According to transition-state theory with Eckart tunneling on r2SCAN-D4//ωB97X-D3(BJ), the gas-phase ligand exchange NiCl2 + SiH3N(CH3)2 → Ni(N(CH3)2)Cl + SiH3Cl (remark: not checked against measurements; the pair may be trapped as a complex) has a log₁₀ of the rate coefficient in cm³ molecule⁻¹ s⁻¹ at 100 °C in the high-pressure limit of -14.2, a log₁₀ of the rate coefficient in cm³ molecule⁻¹ s⁻¹ at 200 °C in the high-pressure limit of -14.2, a log₁₀ of the rate coefficient in cm³ molecule⁻¹ s⁻¹ at 300 °C in the high-pressure limit of -14.2 and a log₁₀ of the rate coefficient in cm³ molecule⁻¹ s⁻¹ at 400 °C in the high-pressure limit of -14.1. At the TASK level, interstitial O near the interface of amorphous SiO2 on amorphous InGaZnO4 (model 2) (1.1 Å into the amorphous SiO2 from interface 2, bonded to 1 In + 1 O at charge +1, bonded to 3 In at charge -2) (remark: one site in one model; includes a wider rearrangement of the stack; the defect moves or rebonds away from this site; not converged with the cell's size; its depth differs with its charge; the same calculation in HSE06 missed its lab check) shows an effective correlation energy U (negative for negative-U behavior), charge state 0 of 0.80 eV. At the r2SCAN+rVV10 level, the etch step Br2(g) → Br (on a further Si) + Br (on a further Si), with the surface's Si-Si parted (the first reaction of Br2 near the Si-Si back bond of (*Si)SiF3; once the site has reacted with 2 F2) on fluorine-passivated Si(100)-2×1 surface with one fluorine atom on each dimer atom (periodic slab with a lateral area of 1.18 nm²) (remark: its k-points omit Γ, so the gap may be too wide) shows an E$_{HOMO}$ − E$_{vac}$ of the slab before reaction of -6.89 eV and a lowest unoccupied level of the slab relative to the vacuum level before reaction of -5.26 eV. According to PBE0-D3(BJ)//ωB97X-D3(BJ), the gas-phase abstraction process Al(CH$_3$CH(CH$_3$)O)(CH$_3$)$_2$ + H → Al(CH$_3$C(CH$_3$)O)(CH$_3$)$_2$ + H$_2$ (remark: the same calculation in ωB97M-V missed its lab check on activation energies) has an activation enthalpy ΔH‡ at 298 K for the doublet pathway from isolated reactants of 1.6 kJ mol⁻¹. According to r2SCAN with a full core hole, an O atom (neighbours Ga at 1.87 Å (which has 4 O), Ga at 1.89 Å (4 O), In at 2.13 Å (5 O)) in reduced-density amorphous InGaZnO$_4$ (ρ = 4.75 g cm⁻³) (quench 6, defect-free, rearranged to lower energy, 1 eV broadening, energies calibrated to expt. ZnO peak) (remark: not checked against measurements; a learned potential made the glass) has an O K-edge absorption cross section at the 1st of 2 peaks of 1.18 Mb and an absolute height of the 2nd of 2 peaks in the oxygen K-edge absorption spectrum of 0.47 Mb. According to PBEsol ΔSCF on r2SCAN geometries, a Ru atom (bonded to 1 O at 2.14 Å and 9 Ru at 2.58 to 2.81 Å; in the electrode's outer plane) in a stack of Ru(0001)/amorphous Al$_2$O$_3$/Ru(0001) stack (remark: atoms' shifts narrowly missed their lab check; one small model of the interface; the stack has a lower, rebuilt form) has a Ru 3d BE shift vs. RuO$_4$(g) (solid from E$_F$, gas from E$_{vac}$) of -14.73 eV, a Ru 3d core-level shift (CLS) with respect to the mean line inside the electrode of -0.16 eV, a Ru 3d BE shift due to initial-state effects, relative to the average BE inside the electrode of -0.07 eV and a total minus initial-state Ru 3d core-level shift, both referenced to the mean line inside the electrode of -0.09 eV. At the r2SCAN with HSE06 band edges level, Ga-site Pd (Pd$_{\mathrm{Ga}}$) in Ga$_3$AlP$_4$ (No. 215) (alloy with ordered site occupancies) (remark: such peaks were too low in GaN) shows a free-to-bound emission peak (radiative electron capture, initial q = 0) of 1.01 eV. At the rev-vdW-DF2 level, SiHCl$_3$ on Ni/Si-terminated NiSi(111) with 1.3 iPr-amd nm⁻² preadsorbed (1.54 nm² cell, iPr-amd: N,N'-diisopropylacetamidinate) (remark: this method missed its lab check on clean surfaces) shows a surface binding energy of the adsorbate, E$_b$ (negative if bound) of -0.48 eV. According to PBEsol, Ge at a Σ = 13 (320)[001] symmetric tilt GB in face-centred cubic Cu (1 solute atom per 0.69 nm²) (remark: only its sign in r2SCAN was checked against measurements) has a Rice-Wang change in work of separation per solute atom, solute left in its as-cleaved position (negative if embrittling) of -0.58 eV. According to HISS, a single O vacancy in the near-interface region of an amorphous SiO$_2$/($\bar{2}$01)-oriented β-Ga$_2$O$_3$ structure (3.0 Å into the amorphous SiO2 from interface 1, at a site bonded to 2 Si, Fermi level at the VBM of β-Ga2O3, against O2 molecules) (remark: one site in one model; not converged with the cell's size; not checked against measurements) has a formation energy (q = +2) of -1.34 eV. At the r2SCAN+rVV10 level, a lone manganese (Mn) atom on free-standing monolayer h-BN with an isolated B vacancy, lattice stretched 4% in both in-plane directions (adatom at its binding site) shows a QTAIM charge of Mn of 1.46 e, a local magnetic moment on the Mn atom from Hirshfeld partitioning of 3.63 μ_B, a M$_{tot}$ of 4 μ_B and a shortest manganese–nitrogen distance of 1.82 Å. According to RPBE on rescaled r2SCAN geometries, the Mn-N pair (Mn on Cu's site and interstitial N) in CuAl2 (I4/mcm) (θ phase structure, 96-site supercell, 3.87 Å apart, sharing 1 host neighbour, N beside 4 Al) (remark: not checked against measurements; the functionals find different magnetic states; may not be converged with the k-mesh) has a binding energy of the complex (positive if association is favoured) of 0.040 eV. At the PBEsol (partly with r2SCAN force constants) + T-matrix and Boltzmann transport level, Ga-site W (W$_{\mathrm{Ga}}$) in monoclinic gallium(III) oxide (Ga(oct) site, q = +2, 1 unpaired electron, phonon scattering by free carriers omitted, 1×10^20 cm^-3 defects) (remark: the same calculation in r2SCAN missed its lab check on dopants that give free carriers; leaves out scattering by the defect's spin or reorientation; the longest shear waves are probably too slow) shows an average phonon-defect scattering rate at 1 THz due to the mass difference only of 0.30 ns⁻¹. At the r2SCAN+rVV10 level, the reaction Si-Si + NH3 → Si-NH2 + H-Si of one molecule with one Si-Si bond in silicon-rich hydrogenated amorphous silicon nitride (SiN:H) with 13% H (modelled as Si52N56H16) (at one 2.34 Å bond picked as typical, with the attacked Si bonded to 3 N and 1 Si, and the leaving Si to 2 N and 2 Si at angles of 98°, 118° and 121° to the bond) (remark: the glass is a bond-switching model) shows a calculated electronic gap of the cell at k = 0 before the gas molecule enters of 2.65 eV, a calculated reactant-state energy gap of the cell at the Gamma point (molecule alongside) of 2.71 eV and a calculated zone-center band gap of the reacted supercell of 2.67 eV. According to r2SCAN, an In atom (bonded to 5 O; 3.63 Å from the defect) at interstitial H (charge -1; as H on metal; nearest metals In at 1.9 Å, In at 1.9 Å, In at 3.1 Å, In at 3.3 Å and Zn at 3.4 Å) in a-InZnO (In:Zn = 5:1) (remark: such values missed their lab check, which had only other elements; a learned potential made the glass; usually not the lowest form at this charge) has an indium-115 quadrupolar coupling C_Q of 216 MHz and an electric field gradient asymmetry parameter of 0.35. At the HSE06 on r2SCAN geometries level, an In atom (bonded to 6 O; 3.45 Å from the defect) at an O vacancy (charge +2; the missing O was bonded to 1 Ga and 3 Zn; nearest metals Zn at 2.0 Å, Zn at 2.0 Å, Ga at 2.2 Å, Zn at 2.8 Å and Ga at 3.0 Å) in In-Ga-Zn oxide (amorphous, 1:3:6 metal atomic ratio) (remark: such values missed their lab check, which had only other elements; a learned potential made the glass; includes a lasting rearrangement of the glass) shows an indium-115 quadrupolar coupling C_Q of 247 MHz. At the rev-vdW-DF2 level, the step HCHO* → CH$_2$* + O* on p-cymene-precovered Ru(0001) (0.6 p-cymene/nm²) (1.59 nm² cell, cymene: p-cymene) (remark: not checked against measurements) shows a reaction energy relative to isolated adsorbed species, without coadsorbate interactions of -1.11 eV. At the r2SCAN level, a Ga atom (bonded to 4 O; 3.86 Å from the defect) at an O vacancy holding one H (charge +1; as H on metal; the missing O was bonded to 3 In; nearest metals In at 2.1 Å, In at 2.2 Å, In at 2.9 Å, In at 3.7 Å and In at 3.7 Å) in In-Ga-Zn oxide (amorphous, 4:1:1 metal atomic ratio) (remark: not checked against measurements; a learned potential made the glass; without the cell's charged background, about 0.2 eV higher per unit of positive charge; with the core hole its sign may differ) shows a Ga 1s BE shift (initial state only) vs. mean Ga BE of the defect-free film of 0.23 eV and a change in the atom's initial-state Ga 1s binding energy on introducing the defect of 0.11 eV. According to rev-vdW-DF2, SiH$_2$I adsorbed on the Si-terminated (111) face of C54-type TiSi$_2$ after preadsorption of 8.8 Br atoms per nm² (simulation cell of 1.36 nm² in the surface plane) (remark: the surface itself rearranges; an adsorbed state may be short-lived; the layer has a lower arrangement that the search missed; the search may have missed a lower arrangement of the layer; may include a further rebuilding of the surface; the layer is metastable) has a Bader net charge Q$_{ads}$ of 0.08 e, a ΔWF on adsorption of -0.04 eV and a highest adsorbate normal-mode frequency (harmonic approximation) of 2179 cm⁻¹. At the r2SCAN level, an O atom (bonded to 2 In and 2 Zn; 3.45 Å from the defect) at interstitial H (charge +1; as a hydroxyl; nearest metals Zn at 2.4 Å, Zn at 2.4 Å, In at 2.6 Å, Ga at 2.7 Å and In at 2.9 Å) in amorphous In-Ga-Zn oxide (In:Ga:Zn = 5:1:6) (remark: not checked against measurements; a learned potential made the glass; without the cell's charged background, about 0.2 eV higher per unit of positive charge; with the core hole its sign may differ) shows an O 1s BE shift (initial state only) vs. mean O BE of the defect-free film of -0.06 eV and a change in the atom's initial-state O 1s binding energy on introducing the defect of 0.05 eV. At the PBEsol on r2SCAN geometries level, Ru-site Re in amorphous Ru$_{80}$P$_{20}$ (average over sites) (remark: not checked against measurements; a learned potential made the glass) shows a formation energy of the substitutional atom, bulk Re and Ru references of -0.15 eV. According to r2SCAN ΔSCF on HSE06 geometries, an added O atom (bonded to 1 H at 0.96 Å and 1 Si at 1.63 Å with an angle of 117°; 0.9 Å into the amorphous SiO2 from the Si0.75Ge0.25/SiO2 interface at the channel's lower face) at a Si dangling bond (backed by two Ge and one O) with added OH (charge 0; 0.4 Å into the amorphous SiO2 from the Si0.75Ge0.25/SiO2 interface at the channel's lower face) in a stack of HfO$_2$/SiO$_2$/Si$_{0.75}$Ge$_{0.25}$(001) (channel strained to Si) (remark: atoms' shifts narrowly missed their lab check; one small model of the interface; the alloy is an ordered stand-in) has an O 1s XPS chemical shift from the mean line inside the amorphous SiO$_2$ on the top face of the channel in the defect-free stack of -0.42 eV. According to DD-PBE0 on HSE06 geometries, interstitial Mn in diamond-cubic Ge (Fd-3m) (at the measured lattice, charge +1, spin 2, about C3v symmetry, nucleus: Ge with 4 Ge at 2.45 Å, 4.91 Å from the atom with the most spin) has an atomic spin population (Voronoi partitioning) of 0.003 electrons. According to ωB97M(2) with measured sublimation enthalpies, the reaction CoH(PF3)4(g) + (CH3)3CNH2(g) → Co(s) + 4 PF3(g) + 1/4 C2H4(g) + HCN(g) + 5/2 CH4(g) (remark: the same calculation in ωB97M-V missed its lab check) has a ΔH$_r$ at 298 K of 4.93 eV.